At the r2SCAN level, Mg₂LaS₃ (P3̄m1) shows a heat of formation of -1.84 eV per atom.